Simulation summary

Task: estimate the PBE+D3 result for Na₂Ag₃Cl₅ (C2/m) (remark: doubtful).
Answer: hole effective mass (harmonic mean over directions) 1.171 m_0

Task: estimate the r²SCAN result for SrMgAlTaO6 (F-43m) (remark: doubtful).
Answer: hole effective mass (harmonic mean over directions) 1.283 m_0

Q: What does GGA-PBEsol give for Na₃Li₃Cl₄Br₂ (C2/m) (remark: doubtful)?
A: The hole effective mass (harmonic mean over directions) is 1.711 m_0.

Q: What does GGA-PBEsol give for LiCaHSiO₄ (P2₁)?
A: The hole effective mass (harmonic mean over directions) is 1.570 m_0.

Task: estimate the GGA-PBE result for Mg₄Sn₂SiGeN₈ (P1) (remark: doubtful).
Answer: hole effective mass (harmonic mean over directions) 0.662 m_0

Q: What does AM05 give for Rb2N2O3Se2S (Pm) (remark: doubtful)?
A: The hole effective mass (harmonic mean over directions) is 2.552 m_0.

Q: What does PBEsol+D3(BJ)-ATM+SOC give for a nanosheet of 3R-tungsten disulfide (R3m) (2 layers)?
A: The hole effective mass (harmonic mean over directions) is 0.756 m_0.

Q: What does PBE+D3(BJ) give for Bi₂Sb₂STeSe₄ (Pm) (remark: doubtful: the gap is so narrow that the bands may be inverted)?
A: The hole effective mass (harmonic mean over directions) is 0.158 m_0.

Task: estimate the TPSS result for a nanosheet of Sn₂SSe₃ (Cm) (3 layers).
Answer: hole effective mass (harmonic mean over directions) 0.380 m_0

Q: What does r²SCAN+D3(BJ) give for HfSn2S2Se4 (Cm) (remark: doubtful)?
A: The hole effective mass (harmonic mean over directions) is 0.367 m_0.

Task: estimate the LDA result for Sc₃Al₂N₅ (Immm).
Answer: hole effective mass (harmonic mean over directions) 0.398 m_0

Task: estimate the GGA-PBE result for ZnSiO3 (R32) (remark: doubtful).
Answer: hole effective mass (harmonic mean over directions) 1.329 m_0

Task: estimate the GGA-PBE result for Tl₉Sb₂AsS₉ (P3m1) (remark: doubtful).
Answer: hole effective mass (harmonic mean over directions) 1.257 m_0

Task: estimate the PBE+D3(BJ) result for a nanosheet of Bi₄Sb₂Se₃Te₆ (Cm) (1 layer) (remark: doubtful).
Answer: hole effective mass (harmonic mean over directions) 0.291 m_0

Task: estimate the r²SCAN result for Li₉Bi₂Sb (Immm).
Answer: hole effective mass (harmonic mean over directions) 0.256 m_0, highest Gamma-point phonon wavenumber of the calculated cell 392.2 cm^-1 and formation energy referenced to the Fm-3m phases of Li₃Bi and Li₃Sb 1.202 meV/atom

Task: estimate the r²SCAN result for SnGeSSe (R3m) (remark: doubtful).
Answer: hole effective mass (harmonic mean over directions) 0.330 m_0

Task: estimate the PBE+D3(BJ) result for Cd₆SSe₂Te₃ (Cm).
Answer: hole effective mass (harmonic mean over directions) 0.177 m_0

Task: estimate the LDA result for LaLuAl2O6 (I-42m).
Answer: hole effective mass (harmonic mean over directions) 1.090 m_0

Q: What does WC give for Pb₃HfZrTiO₉ (P3m1)?
A: The hole effective mass (harmonic mean over directions) is 0.680 m_0.

Task: estimate the PBE+D3(BJ) result for a sheet of TiSn2S4Se2 (Cm) (1 layer) (remark: doubtful: the gap is so narrow that the bands may be inverted).
Answer: hole effective mass (harmonic mean over directions) 0.282 m_0

Q: What does GGA-PBEsol give for Ga₂AsCl (Pmn2₁)?
A: The hole effective mass (harmonic mean over directions) is 0.619 m_0.

Q: What does PBE+U give for RbK₂AgCr₂O₈ (P-3m1) (remark: doubtful)?
A: The hole effective mass (harmonic mean over directions) is 6.588 m_0.

Task: estimate the LDA result for InSbSe₃ (R3m) (remark: doubtful: the gap is so narrow that the bands may be inverted).
Answer: hole effective mass (harmonic mean over directions) 0.302 m_0

Q: What does GGA-PBE give for CsRbSnCl6 (F-43m) (remark: doubtful)?
A: The hole effective mass (harmonic mean over directions) is 2.024 m_0.

Q: What does GGA-PBEsol give for Ba₂PbAs₂ (Cmc2₁) (remark: doubtful: the gap is so narrow that the bands may be inverted)?
A: The hole effective mass (harmonic mean over directions) is 0.248 m_0.

Task: estimate the GGA-PBEsol result for Ga₃Al₂AsSb₄ (Cm).
Answer: hole effective mass (harmonic mean over directions) 0.091 m_0

Task: estimate the r²SCAN result for YScTa2O8 (P2) (remark: doubtful).
Answer: hole effective mass (harmonic mean over directions) 2.601 m_0

Q: What does GLLB-SC give for a nanosheet of 2H-tungsten ditelluride (P6₃/mmc) (3 layers)?
A: The hole effective mass (harmonic mean over directions) is 0.377 m_0.

Q: What does r²SCAN+rVV10 give for spinel Y₂CdSe₄?
A: The hole effective mass (harmonic mean over directions) is 0.414 m_0.

Q: What does PBE+D3(BJ) give for CdHgBr₄ (C2/m)?
A: The hole effective mass (harmonic mean over directions) is 0.972 m_0.

Task: estimate the PBE+D3(BJ) result for As₄S₃Se₃ (Cm) (remark: doubtful).
Answer: hole effective mass (harmonic mean over directions) 0.677 m_0

Q: What does GGA-PBE give for Hf₂GeSiO₈ (I-4) (remark: doubtful)?
A: The hole effective mass (harmonic mean over directions) is 1.438 m_0.